DFT results

compound & system & theory & remark & minimum segregation energy over all sites, relative to a substitutional site in bulk Ru (negative if bound) [eV] \\
\hline
Cu at the [1-210](10-13) STGB in hcp Ru (tilt axis [1-210], boundary plane (10-13)) & one solute per 0.67 nm² of boundary area & r2SCAN & this method missed its lab check & -0.60 \\